DFT results

At the transition-state theory on ωB97M-V//r2SCAN+rVV10 level, the etch step (*O)2(*S)SiF + H(g) → (*O)(*S)SiF• + *OH (H• breaking the Si-O back bond, from the O side; S in place of one of the site's O neighbours) on hydroxylated α-cristobalite SiO2(101) with 4.9 single silanols per nm² (in-plane supercell area: 1.63 nm2) (remark: r2SCAN+rVV10 missed its lab check on barriers; a lower path may exist; semilocal DFT tends to lower or remove radicals' barriers) shows a log10 of the reaction rate per free site (s⁻¹) from the gas at 1 Torr and 25 °C of -25.4, a log10 of the reaction rate per free site (s⁻¹) from the gas at 1 Torr and 250 °C of -12.2 and a log10 of the reaction rate per free site (s⁻¹) from the gas at 1 Torr and 600 °C of -5.3.

According to transition-state theory on rev-vdW-DF2//r2SCAN+rVV10, the reaction GeH4(g) + Cl* → H* + GeH3Cl(g) (exchange with a surface group; the two bonds swap partners) at a surface Si atom on Cl-covered Si0.5Ge0.5(001)-2×1, coherently strained to Si (−2.0% in-plane strain) (2.36 nm² simulation cell) (remark: not checked against measurements; one random arrangement of the alloy) has a log10 of the reaction rate per free site in s⁻¹ from the gas at 1 Torr and 400 °C of -7.1, a log10 of the reaction rate per free site in s⁻¹ from the gas at 1 Torr and 600 °C of -4.7, a log10 of the reaction rate per free site in s⁻¹ from the gas at 1 Torr and 800 °C of -3.2 and a log10 of the reaction rate per free site in s⁻¹ from the gas at 1 Torr and 1000 °C of -2.1.

According to transition-state theory on RPBE//r2SCAN+rVV10, the reaction GaCl3(g) + H* → GaCl2* + HCl(g) (exchange with a surface group; the two bonds swap partners) at a surface Si atom on Si(001) surface with a 2×1 surface unit cell and H termination (2.36 nm² simulation cell) (remark: not checked against measurements) has a log10 of the reaction rate per free site in s⁻¹ from the gas at 1 Torr and 400 °C of -8.3, a log10 of the reaction rate per free site in s⁻¹ from the gas at 1 Torr and 600 °C of -5.8, a log10 of the reaction rate per free site in s⁻¹ from the gas at 1 Torr and 800 °C of -4.2 and a log10 of the reaction rate per free site in s⁻¹ from the gas at 1 Torr and 1000 °C of -3.1.

At the transition-state theory on HSE06-D3(BJ)//r2SCAN+rVV10 with a ωB97M-V cluster correction level, the etch step (*Ge)2(*GeH)GeH + HCl(g) → (*Ge)(*GeH)GeHCl + *GeH (HCl breaking the Ge-Ge back bond) on H-Ge(100) surface (2×1, 1 H on each dimer atom) (lateral cell size: 1.28 nm²) (remark: r2SCAN+rVV10 missed its lab check on barriers; a lower path may exist) shows a log10 of the reaction rate per free site in s⁻¹ from the gas phase at 1 Torr and 25 °C of -19.5, a log10 of the reaction rate per free site in s⁻¹ from the gas phase at 1 Torr and 250 °C of -9.8, a log10 of the reaction rate per free site in s⁻¹ from the gas phase at 1 Torr and 600 °C of -4.4, a log10 of the rate constant in s⁻¹ for reaction from the adsorbed state at 25 °C of -13.5 and a log10 of the rate constant in s⁻¹ for reaction from the adsorbed state at 250 °C of -2.5.

At the transition-state theory on rev-vdW-DF2//r2SCAN+rVV10 level, the reaction PH3(g) → PH2* + H* (dissociative adsorption) at the two atoms of one dimer (bare Si and bare Si) on clean Si(001)-2×1, with one C atom in the nearest like top site that isn't bonded to the site (2.36 nm² cell) (remark: r2SCAN+rVV10 missed its lab check on barriers) shows a log10 of the reaction rate per free site in s⁻¹ from the gas at 1 Torr and 600 °C of 4.6, a log10 of the reaction rate per free site in s⁻¹ from the gas at 1 Torr and 800 °C of 4.2, a log10 of the reaction rate per free site in s⁻¹ from the gas at 1 Torr and 1000 °C of 4.0, a log10 of the rate constant in s⁻¹ from the adsorbed state at 400 °C of 8.1, a log10 of the rate constant in s⁻¹ from the adsorbed state at 600 °C of 9.1 and a log10 of the rate constant in s⁻¹ from the adsorbed state at 800 °C of 9.8.

At the transition-state theory on RPBE//r2SCAN+rVV10 level, the reaction N-H* + AlMe3 → N-AlMe2* + CH4 (first ligand exchange) on beta-Si3N4 (0001) surface, 6.0 NH2/nm² + 6.0 NH/nm² (1.50 nm² simulation cell) (remark: r2SCAN+rVV10 missed its lab check on barriers) shows a log10 of the reaction rate per free site in s⁻¹ from the gas at 1 Torr and 200 °C of -7.6, a log10 of the reaction rate per free site in s⁻¹ from the gas at 1 Torr and 300 °C of -6.4, a log10 of the reaction rate per free site in s⁻¹ from the gas at 1 Torr and 400 °C of -5.6, a log10 of the rate constant in s⁻¹ from the adsorbed state at 100 °C of -1.4, a log10 of the rate constant in s⁻¹ from the adsorbed state at 200 °C of 1.6 and a log10 of the rate constant in s⁻¹ from the adsorbed state at 300 °C of 3.5.